[rev-vdW-DF2] clean Ni(111), ordered monolayer of the thiol C12H23F3S (R-SH → RS* + ½ H2, R = 12,12,12-trifluorododecyl), areal density 3.21 nm⁻², 1-molecule supercell (remark: this kind of calculation missed its lab check): height of the monolayer's topmost atom above that of the uncoated surface, excluding hydrogen atoms = 11.7 angstrom
[rev-vdW-DF2] clean GaN(10-10) surface, ordered monolayer of the thiol C6H5F9S (R-SH → RS* + H*, R = 1H,1H,2H,2H-perfluorohexyl, H* on a surface anion), areal density 2.43 nm⁻², 2-molecule supercell (remark: this kind of calculation missed its lab check): height of the monolayer's topmost atom above that of the uncoated surface, excluding hydrogen atoms = 7.3 angstrom
[rev-vdW-DF2] clean Cu(100), ordered monolayer of the alcohol C12H26O (R-OH → RO* + ½ H2, R = dodecyl), areal density 5.26 nm⁻², 2-molecule supercell (remark: this kind of calculation missed its lab check): height of the monolayer's topmost atom above that of the uncoated surface, excluding hydrogen atoms = 14.6 angstrom